Computed values

According to GGA-PBEsol, CoGe₂NiSi₂ (space group R3̄m) (4 + 4 superlattice) has a formation energy of -0.37 eV per atom.
At the rev-vdW-DF2 level, S₂SeSnTeTi (space group P3m1) (2 + 2 superlattice) shows a density of states within about 0.4 eV of the Fermi level of 0.351 states/eV per atom.
At the HSE06@PBE level, strontium dioxide (space group I4/mmm) shows a computed band gap of 4.83 eV.
According to PBE0@PBE, Mg₂SSe (space group P4/mmm) (1 + 1 superlattice) has a computed band gap of 3.77 eV.
According to GGA-PBEsol, AlGaN2 (space group P3m1) (2 + 2 superlattice) has a static dielectric constant of 9.5.
According to MACE-MPA-0 (machine-learned potential), Ge₂SiTi (space group P4̄m2) (3 + 3 superlattice) has a volume of 23.9 Å³ per atom.
At the GGA-PBE level, a sheet of SSeW (two layers, parallel, S over Se) shows a computed smallest direct gap of 1.127 eV.
According to GLLB-SC, AlGaIn₂P₄ (space group Pmm2) (remark: doubtful) has a mean electron effective mass of 0.35 electron masses.
According to PBEsol+D3(BJ), a sheet of Al₂CuS₄ (two layers, parallel, S over Cu) (remark: doubtful) has a work function of 6.64 eV.
At the PET-MAD-S 1.6+D3(BJ) (machine-learned potential) level, AlAsS₂Se₂ (space group P4̄) shows a shear modulus (Hill average) of 7.30 GPa, a Young's modulus (Hill average) of 19.38 GPa, an elastic constant C11 of 63.95 GPa, an elastic constant C12 of 1.10 GPa, an elastic constant C13 of 11.31 GPa and an elastic constant C33 of 17.39 GPa.
According to GGA-PBEsol, rutile vanadium(IV) oxide has a density of states within about 0.4 eV of the Fermi level of 0.538 states/eV per atom, a spin polarisation near the Fermi level of 71.43 % and a largest spin moment on one atom of 1.016 μB.
At the r²SCAN+D3(BJ)-ATM level, LuSc (space group P-6m2) shows a volume of 26.5 Å³ per atom.
At the GGA-PBEsol level, As₄In₆NP (space group Pmm2) (2 + 2 superlattice) shows a volume of 25.2 Å³ per atom.
According to GGA-PBEsol, BaClF (space group P4/nmm) has a mean electronic relative permittivity of 3.072, a long-wavelength refractive index (mean over directions) of 1.753 and a birefringence (extraordinary less ordinary index) of -0.013. In the lab, it shows a refractive index of 1.64 (tetragonal, at 589 nm).
According to LDA, NiSbZn (space group F4̄3m) (remark: doubtful: it includes the strain energy of another functional's geometry) has a formation energy of -0.18 eV per atom.
At the r²SCAN level, SrNaHg2 (space group Fm-3m) shows a density of 7.495 g/cm³, a mean distance to the nearest neighbour of 3.327 Å, a lattice constant a of 7.683 Å and a mean distance from Hg to its 8 nearest neighbours of 3.327 Å.